- Ag1 Cl1 O2 Sr2 [R-3m]: PET-MAD-S 1.6 (machine-learned potential) volume 22.2 Å³/atom